Simulation summary

crystal  method  ε_∞  observed
γ-silver iodide  revPBE  4.78  electronic permittivity = 4.72 (zinc blende)